r2SCAN+rVV10 run on Cs₃Ba₂UTe₆ (No. 12) finished: energy offset ΔE to the next same-spin valence band = 0.00 eV
r2SCAN meta-GGA run on AcAlIrO6 (P312) finished: energy offset ΔE to the next same-spin valence band = 0.00 eV